DFT results

DFT-r2SCAN gives a Ga atom (bonded to 4 O at 1.82 to 1.94 Å) in a-InGaZnO4 model prepared by cooling at 270 K/ps (defect-free, melt-quenched sample 2) (remark: such values missed their lab check; a learned potential made the glass) a C_Q(⁷¹Ga) of 20.3 MHz and an EFG asymmetry parameter η of 0.78.